We ran HSE on C14H20O5 in P21 and found that its calculated minimum direct band gap is 5.43 eV and its calculated E$_{g}$^SOC is 5.43 eV.

We ran r²SCAN on tetragonal ScTi$_{2}$Al$_{5}$ in I4/mmm, no. 139 and found that its Im ε$_{inter}$ at ħω = 0.5 eV is 45, its Im ε$_{inter}$ at ħω = 0.75 eV is 33, its Im ε$_{inter}$ at ħω = 1 eV is 42, its Im ε$_{inter}$ at ħω = 1.25 eV is 38, its Im ε$_{inter}$ at ħω = 1.5 eV is 35 and its Im ε$_{inter}$ at ħω = 2 eV is 22.

When orthorhombic La$_{3}$Zn$_{3}$In$_{2}$ in Cmcm, no. 63 is calculated with r²SCAN, the mean Bader basin volume V$_{Bader}$ of La is 26.2 Å3, the mean Bader basin volume V$_{Bader}$ of Zn is 23.8 Å3 and the mean Bader basin volume V$_{Bader}$ of In is 28.9 Å3.

We ran r²SCAN+U on triclinic Ag$_{2}$MnPuO$_{6}$ in P$\bar{1}$, no. 2 and found that its formation enthalpy is -1.55 eV per atom.